Relaxed structures from a DFT study of the gas-phase protolysis Ti(CH3CH(CH3)O)4 + HCOOH → Ti(CH3CH(CH3)O)3(HCOO) + CH3CH(CH3)OH

They can include metastable forms and fragments. Learned potentials proposed many of the starting structures.

A free molecule (10 C, 22 H, 5 O and 1 Ti atoms, singlet), relaxed in ωB97X-D3(BJ):
38
pbc="F F F"
Ti 0.609 0.071 0.689
C -0.025 -0.373 -3.272
H -0.375 0.009 -4.243
H 0.926 -0.905 -3.429
H -0.768 -1.093 -2.892
C 0.157 0.768 -2.279
H 0.914 1.472 -2.671
C -1.134 1.529 -2.005
H -1.53 1.967 -2.935
H -0.952 2.338 -1.284
H -1.894 0.847 -1.591
O 0.682 0.246 -1.069
C 3.262 -1.894 -0.019
H 3.028 -1.207 -0.848
H 3.972 -2.652 -0.387
H 3.747 -1.32 0.785
C 1.987 -2.557 0.494
H 2.248 -3.257 1.308
C 1.237 -3.315 -0.595
H 0.955 -2.627 -1.408
H 1.866 -4.115 -1.016
H 0.321 -3.768 -0.187
O 1.123 -1.585 1.072
C -1.962 1.735 3.05
H -0.996 2.237 3.208
H -2.766 2.467 3.23
H -2.06 0.917 3.781
C -2.046 1.188 1.631
H -1.907 2.019 0.92
C -3.366 0.484 1.344
H -4.21 1.184 1.455
H -3.378 0.084 0.319
H -3.511 -0.355 2.043
O -0.985 0.259 1.436
O 0.664 2.625 0.752
C 1.707 2.341 1.34
H 2.4 3.121 1.718
O 2.062 1.113 1.556

The products' complex (13 C, 30 H, 6 O and 1 Ti atoms, singlet), relaxed in ωB97X-D3(BJ):
50
pbc="F F F"
Ti -0.098 -0.602 0.114
C -0.884 -2.036 -3.267
H -0.863 -2.829 -4.031
H -1.67 -2.28 -2.535
H -1.144 -1.084 -3.758
C 0.466 -1.921 -2.568
H 0.682 -2.877 -2.057
C 1.602 -1.59 -3.528
H 2.555 -1.506 -2.983
H 1.407 -0.631 -4.035
H 1.708 -2.375 -4.293
O 0.395 -0.918 -1.573
C 3.706 0.765 1.092
H 3.908 -0.195 1.592
H 4.634 1.108 0.607
H 3.421 1.502 1.86
C 2.587 0.609 0.071
H 2.891 -0.131 -0.694
C 2.242 1.918 -0.629
H 3.123 2.329 -1.148
H 1.891 2.66 0.106
H 1.448 1.757 -1.374
O 1.44 0.1 0.737
C 0.501 0.125 3.968
H 0.652 0.967 4.662
H 1.414 -0.013 3.373
H 0.323 -0.784 4.566
C -0.682 0.401 3.05
H -0.474 1.292 2.437
C -2 0.587 3.788
H -2.244 -0.312 4.378
H -1.938 1.444 4.476
H -2.815 0.767 3.072
O -0.822 -0.669 2.097
C -3.084 0.99 -1.806
H -3.39 1.553 -2.702
H -3.082 -0.083 -2.052
H -3.828 1.162 -1.012
C -1.702 1.429 -1.335
H -0.97 1.222 -2.139
C -1.648 2.909 -0.975
H -2.369 3.13 -0.171
H -0.642 3.183 -0.624
H -1.896 3.534 -1.848
O -1.337 0.665 -0.197
O -0.454 -2.569 0.285
C -0.653 -3.432 1.222
H -0.72 -4.481 0.86
O -0.772 -3.202 2.425
H -0.816 -1.587 2.495

The reactants' complex (13 C, 30 H, 6 O and 1 Ti atoms, singlet), relaxed in ωB97X-D3(BJ):
50
pbc="F F F"
Ti 0.253 0.473 -0.045
C 1.133 0.159 -4.121
H 0.548 -0.771 -4.212
H 2.178 -0.111 -3.903
H 1.102 0.687 -5.087
C 0.564 1.031 -3.008
H 1.165 1.956 -2.929
C -0.892 1.412 -3.246
H -1.515 0.505 -3.321
H -1.269 2.024 -2.412
H -0.998 1.986 -4.18
O 0.691 0.334 -1.78
C 0.691 0.016 3.417
H 0.575 1.05 3.78
H -0.25 -0.293 2.936
H 0.864 -0.641 4.284
C 1.848 -0.072 2.428
H 1.913 -1.107 2.051
C 3.183 0.321 3.047
H 3.44 -0.356 3.877
H 3.143 1.349 3.445
H 3.986 0.271 2.296
O 1.589 0.774 1.304
C -0.865 -3.483 0.05
H -0.845 -4.4 -0.56
H -0.613 -3.749 1.089
H -1.889 -3.079 0.036
C 0.122 -2.454 -0.486
H -0.15 -2.191 -1.526
C 1.562 -2.954 -0.477
H 1.67 -3.849 -1.11
H 2.235 -2.173 -0.862
H 1.872 -3.214 0.548
O 0.027 -1.275 0.297
C -3.471 1.282 1.531
H -2.932 1.641 2.42
H -3.77 2.156 0.931
H -4.381 0.756 1.861
C -2.581 0.358 0.709
H -2.288 -0.51 1.329
C -3.268 -0.158 -0.551
H -4.176 -0.729 -0.298
H -2.588 -0.817 -1.113
H -3.551 0.684 -1.203
O -1.402 1.063 0.348
O 0.668 2.692 -0.428
C 1.331 3.492 0.229
H 1.35 4.564 -0.047
O 2.05 3.198 1.263
H 1.94 2.151 1.401
